HgIn2PbI4 (C2/m) was studied in r2SCAN, where its energy of formation equals -0.66 eV/atom.